1. Ti4CoNi3Si4 (No. 6): LDA density of states N(E) averaged over approximately EF ± 0.4 eV 0.589 states/eV per atom
2. Nb4TaVC2N4 (No. 8), +2% strain applied along the [100] axis: PBEsol density of states N(E) averaged over approximately EF ± 0.4 eV 0.479 states/eV per atom, strain-induced change in total energy 5.654 meV/atom, uniaxial stress σ (positive in tension) 8.660 GPa
3. Ta2NbCN2 (No. 8): vdW-DF density of states N(E) averaged over approximately EF ± 0.4 eV 0.245 states/eV per atom
4. TiW2NbCo8 (P3m1): PBEsol density of states N(E) averaged over approximately EF ± 0.4 eV 1.477 states/eV per atom, spin polarization ratio near the Fermi energy -0.81 %, highest spin moment of any atom 0.095 μ_B
5. GeWO5 (No. 38): SCAN (remark: doubtful) density of states N(E) averaged over approximately EF ± 0.4 eV 0.099 states/eV per atom
6. Fe2SnSi (P-6m2): LDA density of states N(E) averaged over approximately EF ± 0.4 eV 0.981 states/eV per atom, spin polarization ratio near the Fermi energy -58.10 %, highest spin moment of any atom 1.066 μ_B
7. ordered Ta0.5Nb0.5O2 (No. 47), -0.5% strain applied along the [010] axis: r²SCAN density of states N(E) averaged over approximately EF ± 0.4 eV 0.394 states/eV per atom, strain-induced change in total energy 0.552 meV/atom, uniaxial stress σ (positive in tension) -2.413 GPa
8. Ti2Mo2SeTe7 (No. 156): rev-vdW-DF2 density of states N(E) averaged over approximately EF ± 0.4 eV 0.459 states/eV per atom
9. Ba4SbNbS8 (No. 12), +1.2% strain applied along the [010] axis: PBE density of states N(E) averaged over approximately EF ± 0.4 eV 0.187 states/eV per atom, strain-induced change in total energy 1.066 meV/atom, uniaxial stress σ (positive in tension) 0.936 GPa
10. Hf2Nb2Mo2C5 (No. 8), ε_biax = -0.8% in the (001) plane: LDA density of states N(E) averaged over approximately EF ± 0.4 eV 0.353 states/eV per atom
11. Ti4PtNi3Si4 (Pm), +1.2% biaxial strain in the (001) plane: r²SCAN+rVV10 (remark: doubtful: the average over energy may be far from the value at the Fermi level itself, and can even change the other way) density of states N(E) averaged over approximately EF ± 0.4 eV 0.473 states/eV per atom
12. W3AlC2 (No. 194): PBE density of states N(E) averaged over approximately EF ± 0.4 eV 0.659 states/eV per atom
13. Mn2FeTe3 (No. 155), ε_biax = -0.75% in the (0001) plane: LDA density of states N(E) averaged over approximately EF ± 0.4 eV 1.151 states/eV per atom, spin polarization ratio near the Fermi energy -44.30 %, highest spin moment of any atom 3.416 μ_B
14. NbWZr2Se8 (No. 156), 6 GPa: r²SCAN density of states N(E) averaged over approximately EF ± 0.4 eV 0.346 states/eV per atom
15. NiZn5O6 (P3m1): LDA density of states N(E) averaged over approximately EF ± 0.4 eV 0.198 states/eV per atom, spin polarization ratio near the Fermi energy -72.80 %, highest spin moment of any atom 1.528 μ_B
16. Sn4Se5Te3 (Pm): MS2 density of states N(E) averaged over approximately EF ± 0.4 eV 0.299 states/eV per atom